Simulation summary

[DFT (r2SCAN)] LuYBi2 in R-3m, (10-14) surface plane, slab: large: E_ad of H using r²SCAN = 0.84 eV, CO adsorption energy (r2SCAN) = -0.80 eV, ΔE(H*) − ΔE(CO*) computed with r2SCAN = 1.63 eV
[r2SCAN+rVV10] NbSe2Br2 in P-1: B_0 = 27 GPa
[DFT (r2SCAN)] FeCo3Si8 in Pm-3m: density = 5.03 g/cm3, decomposition energy (negative if stable) = 54 meV/atom, crystal binding energy relative to isolated atoms = 5.00 eV/atom, electronic DOS g(E_F) = 0.49 per eV per atom
[r2SCAN+rVV10] LiYMgTe3 in P6322: calculated energy band gap = 1.66 eV
[DFT (r2SCAN)] Pd6AuAl in Cmcm: B_0 = 174 GPa
[DFT (r2SCAN)] BeAl2SiO6 in Cmcm: modulus of rigidity = 148 GPa, E-modulus = 363 GPa
[DFT (r2SCAN)] PdPtBi2Sb2 in P21, (100) surface plane: work function φ = 4.19 eV
[the study of a defect (r2SCAN+rVV10, against HSE06's band edges)] Sc2O2Se in P63/mmc, N(O): E_form (mid-gap Fermi level, growth conditions favoring the defect) = 0.25 eV
[DFT (r2SCAN)] Nb2Mo4GaSb in Pmmm: E_f = -0.17 eV/atom
[DFT (r2SCAN)] CsAg2VSe3S in Ama2: magnetic moment = 0.00 Bohr magnetons per atom
[hybrid DFT (HSE06)] LiAl2SbTe2 in I-4m2: calculated E_g (direct) = 1.96 eV, calculated band gap with SOC = 1.72 eV
[r2SCAN+rVV10] Ca2Bi10O17 in P1: density = 8.38 g/cm3, decomposition energy (negative if stable) = 38 meV/atom, crystal binding energy relative to isolated atoms = 4.29 eV/atom
[DFT (r2SCAN)] ReIr7 in Fm-3m, dilute Cu solute: solution energy of Cu = -1.16 eV, E_sol(Cu) at the solubility limit = -1.16 eV, ΔV per Cu atom = -2.1 Å³, heat of solution at saturation minus that from the element = 0.00 eV
[DFT (r2SCAN)] Ba2NbO4 in I4/mmm: V/N = 16.1 Å^3/atom
[HISS] Zn4O3S in I-42m: calculated electronic band gap at the HISS level = 3.12 eV, offset of the lowest direct gap above the band gap calculated with HISS = 0.00 eV
[DFT (r2SCAN)] NdTm3S6 in P21/m, (10-1) surface: specific surface energy = 0.82 J/m2